TiZn (space group P4/mmm), (001) surface / learned potential, on a structure that it relaxed and DFT didn't / adsorption energy of Cl by a learned potential, on a structure that it relaxed and DFT didn't: -3.01 eV / adsorption energy of OH by a learned potential, on a structure that it relaxed and DFT didn't: -2.39 eV / adsorption energy of Cl less that of OH by a learned potential, on a structure that it relaxed and DFT didn't: -0.62 eV